DFT results

| compound | system | theory | remark | Bader charge of the reacting Ru atom at the transition state [e] | Bader charge of the reacting C atom at the transition state [e] | Bader charge of the reacting H atom at the transition state [e] |
|---|---|---|---|---|---|---|
| clean (0001) facet of Ru | reaction HfCp(NMe2)3 → C11H22HfN3* + H* (by C-H scission; HfCp(NMe2)3 = (cyclopentadienyl)tris(dimethylamido)hafnium) at a full inhibitor layer of C6H6 (bound by C6H6 → C6H6*; 2.5 per nm²), less one molecule per cell,, 1.57 nm² cell | r2SCAN+rVV10 | an unconfirmed saddle; the inhibitors move aside, over an unknown barrier | 0.07 | -0.31 | -0.06 |